Simulation summary

S_Si at the NiSi(010)/Si(001) interface, 1.69×10¹⁴ per cm² / HSE06 (remark: a nearly equal site gives another shift; this method puts another site lower; an idealized interface; the same calculation in r2SCAN failed its lab check) / substitutional impurity energy in the bulk of the silicon, referenced to the principal interfacial site 1.54 eV / energy for Si-site substitution in the third atomic layer of Si with respect to the main interfacial site 0.61 eV / E(Si site, 2nd atomic layer of Si) − E(main interface site) 0.00 eV / energy on the Si site in the first atomic layer of NiSi relative to the main interface site -0.10 eV / ΔE (substituting for Si in bulk NiSi, relative to the main interface site) 1.15 eV
Al_Ge at the NiGe(101)/Ge(111) interface, 1.79×10¹⁴ per cm² / r2SCAN (remark: an idealized interface; this method failed its lab check) / substitutional impurity energy in the bulk of the germanium, referenced to the principal interfacial site 1.02 eV / substitutional dopant energy in the sixth germanium atomic layer from the interface, referenced to the primary interface site 0.97 eV / energy for Ge-site substitution in the third atomic layer of Ge with respect to the main interfacial site 0.86 eV / energy on the substitutional site in the first atomic layer of Ge relative to the main interface site 0.65 eV / energy on the Ge site in the first atomic layer of NiGe relative to the main interface site 0.09 eV / energy change on moving the impurity from the main interface site to the Ge site in the second atomic layer of NiGe 0.13 eV
bismuth substituted for germanium or silicon at the interface of Si0.75Ge0.25 grown on Si(110), 1.19×10¹⁴ per cm² / r2SCAN (remark: the alloy is an ordered stand-in) / ΔE (substituting for Si in bulk Si0.75Ge0.25, relative to the main interface site) 0.04 eV / ΔE (substituting for Ge in bulk Si0.75Ge0.25, relative to the main interface site) 0.01 eV
In_Si substitutional impurity at the NiSi(001)∥Si(001) interface, 1.12×10¹⁴ per cm² / r2SCAN (remark: the contact is strongly strained; an idealized interface; this method failed its lab check) / ΔE (substituting for Si in bulk NiSi, relative to the main interface site) 1.00 eV
Al in place of Ge or Si at the interface of NiSi0.5Ge0.5(10-1) on Si0.5Ge0.5(111), 1.88×10¹⁴ per cm² / HSE06 (remark: a nearly equal site gives another shift; an idealized interface; the same calculation in r2SCAN failed its lab check) / ΔE (substituting for Si in bulk Si0.5Ge0.5, relative to the main interface site) 1.38 eV / relative energy ΔE at the substitutional Si site in the third atomic layer of Si0.5Ge0.5 (main interface site taken as zero) 1.19 eV / energy on the Si site in the first atomic layer of NiSi0.5Ge0.5 relative to the main interface site -0.01 eV / energy change on moving the impurity from the main interface site to the Ge site in the second atomic layer of NiSi0.5Ge0.5 0.00 eV / ΔE (substituting for Ge in bulk NiSi0.5Ge0.5, relative to the main interface site) 0.07 eV
Bi_(Ge,Si) at the NiSi0.5Ge0.5(010)/Si0.5Ge0.5(001) interface, 1.62×10¹⁴ per cm² / r2SCAN (remark: an idealized interface; this method failed its lab check) / ΔE (substituting for Si in bulk Si0.5Ge0.5, relative to the main interface site) 0.99 eV / ΔE (substituting for Ge in bulk Si0.5Ge0.5, relative to the main interface site) 0.96 eV / relative energy ΔE (substituting for Si in Si0.5Ge0.5 atomic layer 7, main interface site = 0) 0.85 eV / relative energy ΔE at the substitutional Ge site in the third atomic layer of Si0.5Ge0.5 (main interface site taken as zero) 0.40 eV / energy change on moving the impurity from the main interface site to the Si site in the second atomic layer of Si0.5Ge0.5 0.22 eV / energy change on moving the impurity from the main interface site to the Ge site in the second atomic layer of Si0.5Ge0.5 0.20 eV
Sb_Si at the PdSi(001)/Si(111) interface, 1.3×10¹⁴ per cm² / HSE06 (remark: an idealized interface; the same calculation in r2SCAN failed its lab check) / substitutional impurity energy in the bulk of the silicon, referenced to the principal interfacial site 1.05 eV / energy for Si-site substitution in the third atomic layer of Si with respect to the main interfacial site 0.51 eV / energy on the Si site in the first atomic layer of PdSi relative to the main interface site 0.00 eV / ΔE (substituting for Si in bulk PdSi, relative to the main interface site) 0.77 eV
Bi substituting for As or P at the In0.5Ga0.5As/InP(001) interface, 1.43×10¹⁴ per cm² / HSE06 / ΔE (substituting for P in bulk InP, relative to the main interface site) 0.07 eV / energy change on moving the impurity from the main interface site to the P site in the second atomic layer of InP 0.03 eV / energy on the As site in the first atomic layer of In0.5Ga0.5As relative to the main interface site 0.00 eV / ΔE (substituting for As in bulk In0.5Ga0.5As, relative to the main interface site) -0.04 eV